{"formula": "W2TaS3Se3", "sg": "Cm", "case": "two-dimensional structure, 2 layers", "xc": "r²SCAN", "remark": "doubtful", "electron work function [eV]": 5.34}
{"formula": "ZnCoTi2", "sg": "P4/mmm", "case": "(1 1 0)-oriented surface, 8.5 Å film", "xc": "r2SCAN+rVV10", "electron work function [eV]": 4.37}
{"formula": "CoZrHfAs", "sg": "P21/m", "case": "(1 0 0)-oriented surface, 9.9 Å film", "xc": "rev-vdW-DF2", "electron work function [eV]": 4.25}
{"formula": "Nb2C", "case": "(010) thin film, about 8 Å thick, with Zr for the outermost Nb", "xc": "PBEsol", "electron work function [eV]": 3.05}
{"formula": "BaPdIn", "sg": "C2/m", "case": "(001) surface, 11.4 Å film", "xc": "HSE06", "electron work function [eV]": 2.19}
{"formula": "PdSrBa2", "sg": "Immm", "case": "(0 1 0)-oriented surface, 12.1 Å film", "xc": "r²SCAN", "electron work function [eV]": 2.27}
{"formula": "AlGa2Ni3", "sg": "P-3m1", "case": "(10-10)-oriented surface, 10.5 Å film", "xc": "LDA", "electron work function [eV]": 4.87}
{"formula": "PdNi4", "sg": "I4/mmm", "case": "(101) surface, 10.1 Å film", "xc": "HISS", "remark": "doubtful", "electron work function [eV]": 4.26}
{"formula": "Sc5AsTe5", "sg": "C2/m", "case": "(1 0 0)-oriented surface, 12.0 Å film", "xc": "r2SCAN+SOC", "electron work function [eV]": 3.92}
{"formula": "Al4NiSc2Si2", "sg": "I4/mmm", "case": "(0 0 1)-oriented surface, 9.3 Å film", "xc": "PBEsol", "electron work function [eV]": 3.32}
{"formula": "Au2U", "sg": "P6/mmm", "case": "(10-10)-oriented surface, 8.3 Å film", "xc": "r²SCAN", "remark": "not the ground state", "electron work function [eV]": 4.65}
{"formula": "TaCo", "sg": "Cmcm", "case": "(110) surface, 12.7 Å film", "xc": "vdW-DF2", "electron work function [eV]": 4.46}
{"formula": "Au3Co2Hf3", "sg": "P-62m", "case": "(10-10)-oriented surface, 6.0 Å film", "xc": "vdW-DF-C09", "electron work function [eV]": 3.67}
{"formula": "RuMn5Nb6", "sg": "Immm", "case": "(0 0 1)-oriented surface, 12.9 Å film", "xc": "HSE06", "electron work function [eV]": 4.53}
{"formula": "Al3Ni2Mn", "sg": "P4/mmm", "case": "(1 1 0)-oriented surface, 7.9 Å film", "xc": "PBEsol", "electron work function [eV]": 4.75}
{"formula": "HfTa2NbN4", "sg": "P3m1", "case": "(11-20) surface, 4.5 Å film", "xc": "r2SCAN+SOC", "electron work function [eV]": 4.02}
{"formula": "ZnAuPdSc", "sg": "F-43m", "case": "(1 1 0)-oriented surface, 6.8 Å film", "xc": "r2SCAN+D3(BJ)", "electron work function [eV]": 4.08}
{"formula": "NiYMg2", "case": "(001) thin film, about 12 Å thick (on the ordered crystal's own axes), with In for the outermost Mg", "xc": "HSE06", "electron work function [eV]": 3.96}
{"formula": "Cu4Ta5Ge4", "sg": "I4/m", "case": "(1 0 1)-oriented surface, 10.3 Å film", "xc": "HSE12s", "electron work function [eV]": 4.24}
{"formula": "NiNb", "sg": "P4/mmm", "case": "(1 1 0)-oriented surface, 9.6 Å film", "xc": "HSE06", "electron work function [eV]": 4.02}
{"formula": "hexagonal NbSi2", "case": "(11-20)-oriented surface, 8.7 Å film", "xc": "LDA", "electron work function [eV]": 4.23, "experiment": "NbSi2 (P6222): work function = 4.19 eV (298 K)"}
{"formula": "C54 Al2Ru", "case": "(1 0 0)-oriented surface, 8.2 Å film", "xc": "SCAN", "electron work function [eV]": 4.71}
{"formula": "RhLaMgGe2", "sg": "I-4m2", "case": "(1 0 0)-oriented surface, 8.3 Å film", "xc": "optB88-vdW", "electron work function [eV]": 3.45}
{"formula": "Pd5ZrCa4", "sg": "P4/mmm", "case": "(1 1 0)-oriented surface, 9.7 Å film", "xc": "HSE06", "electron work function [eV]": 3.12}